Calculated properties

We ran DFT (PBEsol) on Ti2NbAlC2 in #156 (pressure: 12 GPa) and found that its density of states within about 0.4 eV of the Fermi level is 0.313 states/eV per atom.
We ran PBE+D3 on BaLa2Cu2O6 in #139 and found that its density of states within about 0.4 eV of the Fermi level is 0.194 states/eV per atom.
We ran DFT (PBE) on Hf3Co4Ni2Si6 in #22 and found that its density of states within about 0.4 eV of the Fermi level is 0.628 states/eV per atom.
We ran DFT (PBE) on Si6CGe5 in #156 (biaxial ε∥ = +1.6%, (0001) plane) and found that its density of states within about 0.4 eV of the Fermi level is 0.081 states/eV per atom, its energy relative to the unstrained cell is 5.571 meV/atom and its mean in-plane stress, positive in tension is 2.786 GPa.
When ZrTi7Si8 in #38 (under biaxial strain of -2.4% in the (100) plane, other dimensions fixed) is calculated with DFT (PBE), the density of states within about 0.4 eV of the Fermi level is 0.562 states/eV per atom.
We ran DFT (PBEsol) on HfVSe4 in #7 (biaxial ε∥ = +0.75%, (001) plane) and found that its density of states within about 0.4 eV of the Fermi level is 0.443 states/eV per atom, its spin polarisation near the Fermi level is 70.29 %, its largest spin moment on one atom is 1.334 μB, its energy relative to the unstrained cell is 0.965 meV/atom and its mean in-plane stress, positive in tension is 0.978 GPa.
We ran DFT-LDA on Re2MoO9 in #65 (remark: doubtful) and found that its density of states within about 0.4 eV of the Fermi level is 0.288 states/eV per atom.
When MoPt2Ni3Si6 in #99 is calculated with DFT (PBEsol), the density of states within about 0.4 eV of the Fermi level is 0.337 states/eV per atom.
We ran DFT (PBE) on Pb3Si3C4Ge2 in #156 (uniaxially strained by -2% along [1-100]) and found that its density of states within about 0.4 eV of the Fermi level is 0.179 states/eV per atom.
We ran DFT (PBE) on MoWAl2N4 in #156 and found that its density of states within about 0.4 eV of the Fermi level is 0.581 states/eV per atom.
We ran rVV10 on ReTiMo2Te8 in #25 and found that its density of states within about 0.4 eV of the Fermi level is 0.604 states/eV per atom, its spin polarisation near the Fermi level is 2.55 % and its largest spin moment on one atom is 0.181 μB.
We ran PW91 on W3Mo5N8 in P3m1 (at 6 GPa) and found that its density of states within about 0.4 eV of the Fermi level is 0.377 states/eV per atom.
We ran WC on PtCrO2 in C2/m and found that its density of states within about 0.4 eV of the Fermi level is 0.181 states/eV per atom and its largest spin moment on one atom is 2.373 μB.
We ran DFT (PBEsol) on Fe9Co5Ni2 in #123 (uniaxially strained by -1.2% along [100]) and found that its density of states within about 0.4 eV of the Fermi level is 0.942 states/eV per atom, its spin polarisation near the Fermi level is -60.20 %, its largest spin moment on one atom is 2.686 μB, its energy relative to the unstrained cell is 0.662 meV/atom and its uniaxial stress, positive in tension is -1.320 GPa.
When Ta2W2Se7Te in #1 (uniaxial [001] strain of +2.4%, laterally clamped) is calculated with rev-vdW-DF2 (remark: doubtful), the density of states within about 0.4 eV of the Fermi level is 0.478 states/eV per atom.
We ran DFT (PBE) on NiIrCo in #156 (remark: doubtful) and found that its density of states within about 0.4 eV of the Fermi level is 1.348 states/eV per atom and its largest spin moment on one atom is 1.747 μB.